DFT results

Boltzmann equation in r²SCAN predicts that cesium platinum sulfide (CsPt2S3) (R-3m, No. 166) has a proportion of κL due to wave-like phonon tunnelling at 300 K (Boltzmann equation, r2SCAN) of 4.59 %, a lattice thermal conductivity anisotropy ratio κ_max/κ_min at 300 K (BTE, r2SCAN) of 7.43, a lattice thermal conductivity along the least conductive direction at 300 K (BTE, r2SCAN) of 0.51 W m⁻¹ K⁻¹, a mean relative spectral width of the phonon modes at 300 K from Boltzmann transport theory at the r²SCAN level of 1.22 % and a κl,avg at T = 300 K (r²SCAN) of 2.69 W m⁻¹ K⁻¹.
r2SCAN meta-GGA predicts that Zr8N5 (P-4m2) has a phonon-limited resistivity at 300 K along the most conductive direction (r2SCAN, with any spin-orbit correction) of 37.93 μΩ·cm.
a photodiode's simulation (drift-diffusion, with HSE06's gap and carriers and r²SCAN+rVV10's spectrum) gives cubic GaP (remark: for evenly absorbed light, since the calculation absorbs none) a photodiode 3 dB bandwidth of 65.95 GHz and a photocurrent density at saturation of 32420.4 A/cm².
r2SCAN meta-GGA gives the intermetallic Mn8Rh(100) surface (I4/mmm, No. 139) a surface formation energy of 1.55 J/m².
r2SCAN meta-GGA gives a (10-10) slab of lead zirconium titanium oxide (Pb2ZrTiO6) (R3, No. 146) a surface formation energy of 1.02 J/m².
HSE06 hybrid DFT predicts that rubidium indium sulfide (Rb4In2S5) (P-1, No. 2) has a computed direct gap Eg^dir of 3.15 eV.
AMSET without the carriers' screening of phonons (r²SCAN's bands fitted to HSE06's, with spin-orbit coupling) gives mercury beryllium selenide (HgBeSe2) (I-42d, No. 122) (temperature: 300, bands: hse06, carriers: electrons, doping: 19) a S (AMSET, ne = 10¹⁹ cm⁻³, T = 300 K) of -104 μV K⁻¹, a maximum n-type power factor at 300 K (AMSET) of 2.1 μW/(cm K²), a maximum n-type power factor along the best axis at 300 K (AMSET) of 2.3 μW/(cm K²), a thermoelectric power factor (PF) anisotropy ratio, best/worst axis, with electron doping optimised for the best axis (AMSET, T = 300 K) of 1.3 and a peak n-type ZT at 300 K with an assumed lattice thermal conductivity of 0.06.
DFT (PBEsol) predicts that manganese germanide (Mn8Ge) (I4/mmm, No. 139) has a bulk elastic modulus of 184 GPa.
AMSET without the carriers' screening of phonons (r²SCAN's bands fitted to HSE06's, with spin-orbit coupling) predicts that CuGa2AsS2 (I-4m2) has a μe (AMSET, 600 K) of 251 cm2/V·s, a maximum n-type power factor at 600 K (AMSET) of 8.1 μW/(cm K²), a S (AMSET, ne = 10¹⁹ cm⁻³, T = 600 K) of -174 μV K⁻¹, a peak n-type ZT at 600 K with an assumed lattice thermal conductivity of 0.37, a μe (AMSET, 600 K, second-best axis) of 262 cm2/V·s and an intrinsic electron–polar-phonon scattering rate at 600 K of 35.6 per ps.
r2SCAN meta-GGA gives protactinium cobalt boride (Pa2Co6B) (Fm-3m, No. 225) (remark: the magnetic order is undecided) a maximum on-site magnetic moment of 0.23 μ_B, a saturation magnetic polarisation Js of 0.07 T and an absolute value of the spin polarization at EF of 90 %.
r2SCAN meta-GGA gives strontium tantalum oxide (Sr4Ta25O40) (P2/m, No. 10) a formation energy of -2.71 eV/atom.
HSE06 hybrid DFT predicts that barium vanadium sulfide (BaVS3) (Cmc2_1, No. 36) has a computed direct gap Eg^dir of 1.96 eV.
r2SCAN meta-GGA gives PbBiO2Br (I4mm) a formation energy of -1.33 eV/atom.
r²SCAN+U gives zinc nickel oxide (ZnNi2O4) (I4_1/a, No. 88) a density ρ of 5.95 g/cm^3 and a decomposition energy (negative if stable) of -20 meV/atom.
r2SCAN meta-GGA predicts that rock-salt HfC (Fm-3m, No. 225) has a λ⟨ω²⟩ (r2SCAN) of 507 meV² and an ωln of 38.5 meV.
r²SCAN+rVV10 gives Ag2Ga2TeSe3 (C2, No. 5) an elastic shear modulus of 16 GPa and a Young's modulus of 43 GPa.
Boltzmann equation in r²SCAN+rVV10 gives Zn2TeSe (R3m) a proportion of κL due to wave-like phonon tunnelling at 300 K (Boltzmann equation, r2SCAN) of 1.00 %, a lattice thermal conductivity anisotropy ratio κ_max/κ_min at 300 K (BTE, r2SCAN) of 1.06, a lattice thermal conductivity along the least conductive direction at 300 K (BTE, r2SCAN) of 11.53 W m⁻¹ K⁻¹, a mean relative spectral width of the phonon modes at 300 K from Boltzmann transport theory at the r²SCAN level of 1.10 % and an isotropic average of the lattice thermal conductivity tensor at 300 K (Boltzmann transport, r2SCAN meta-GGA) of 12.00 W m⁻¹ K⁻¹.
phonons at Γ and the response to a field (r²SCAN+rVV10) predicts that CuPdSbS3 (P2_12_12_1, No. 19) has a static relative permittivity supplied to AMSET of 25.3 and an effective polar phonon energy of 15 meV.
r2SCAN meta-GGA predicts that intermetallic Lu2Co3Al (R-3m, No. 166) has a bulk elastic modulus of 109 GPa.
HSE06 hybrid DFT predicts that Cu2Ga2Se3S (C2, No. 5) has a computed band gap of 1.54 eV. Experimentally, CuGaS0.5Se1.5 (alloy, I-42d) has an optical gap of 1.67 eV (absorption).
DD-RSH-CAM with spin-orbit coupling gives Bi2GeO5 (Cmc21) a computed band gap of 4.40 eV. Experiment gives Bi2GeO5 (orthorhombic, Cmc21) an optical gap of 3.35 eV (powder, nanostructure, from absorption edge near 370 nm, nanosheet microflowers, UV-vis diffuse reflectance).
r2SCAN meta-GGA predicts that scandium molybdenum oxide (Sc6MoO12) (R-3, No. 148) has a clamped-ion permittivity ε∞ computed with the r2SCAN functional of 5.13.
r²SCAN+rVV10 predicts that Pb2EuI6 (P-31m) has a formation energy of -1.10 eV/atom.
r²SCAN+rVV10 predicts that magnesium mercury selenide (Mg2HgSe3) (Imm2, No. 44) has an atomic volume of 26.9 Å3/atom.